PET-OMat-S (machine-learned potential) run on Ba2AlVSe6 in P4/mmm finished: formation energy per atom = -1.07 eV atom⁻¹
SevenNet-0 (machine-learned potential) run on TaNbO5 in P2/m, -1% biaxial strain in the (100) plane finished: E(ε) − E(0) = 2.223 meV/atom, mean in-plane stress (negative in compression) = -2.787 GPa
MACE-MPA-0 (machine-learned potential) run on IrRhPd2 in C2/m, -1% uniaxial strain along [001] finished: E(ε) − E(0) = 1.417 meV/atom, σ_uniaxial (tensile > 0) = -3.101 GPa
r2SCAN+D4 run on Zn3CdS2SeTe in Cm finished: calculated smallest direct gap = 0.916 eV
Stillinger-Weber (force field) run on Zn₃S₂Te in P3m1, no. 156 finished: lowest q = 0 optical phonon frequency ν_opt (minus sign if imaginary) = 68.44 cm^-1
SevenNet-l3i5 (machine-learned potential) run on Na2TaNbO6 in R3 finished: C44 = 41.59 GPa
RPBE+D3(BJ) run on BiSb₃S₂Te₄ in R3m, no. 160, +2.4% (001) biaxial strain (remark: doubtful: the gap is so narrow that the bands may be crossed or inverted) finished: calculated E_g = 0.07 eV
HSE06 run on In3GaN4 in P3m1, +0.8% uniaxial strain along [0001] finished: calculated E_g = 0.80 eV
Stillinger-Weber (force field) run on ordered ZnS₀.₅Se₀.₅ in P-4m2, no. 115, +1.5% (001) biaxial strain finished: E(ε) − E(0) = 2.992 meV/atom, mean in-plane stress (negative in compression) = 1.477 GPa
SevenNet-l3i5 (machine-learned potential) run on ordered ZnS₀.₂Te₀.₈ in R3m, no. 160 finished: polycrystalline shear modulus in the Voigt-Reuss-Hill approximation = 19.62 GPa, modulus of elasticity (Hill average) = 51.75 GPa, C11 = 78.97 GPa, C12 = 35.70 GPa, C13 = 28.25 GPa, C33 = 86.60 GPa
GLLB-SC run on rock-salt calcium sulfide finished: calculated E_g = 4.75 eV; vs expt.: band gap = 4.4 eV
r²SCAN run on Sc₂Se₂Te, sheet, biaxial strain ε_∥ = +2.4% finished: hole effective mass m_h* harmonically averaged over directions = 0.220 m₀, E(ε) − E(0) = 10.37 meV/atom, mean normal membrane stress (tension positive) = 2.398 N/m